Calculated properties

[transition-state theory on RPBE//r²SCAN+rVV10] low-cristobalite SiO2(101) carrying 4.9 single (Q³) SiOH groups per 100 Å², reaction O-H* + BCl3 + H2O → O-BCl2* + HCl + H2O (first ligand exchange), 1.63 nm² supercell (remark: r2SCAN+rVV10 missed its lab check on barriers): log10(k/s⁻¹) for barrier crossing from an intermediate at 100 °C = 11.0, log10(k/s⁻¹) for barrier crossing from an intermediate at 200 °C = 11.6, log10(k/s⁻¹) for barrier crossing from an intermediate at 300 °C = 12.1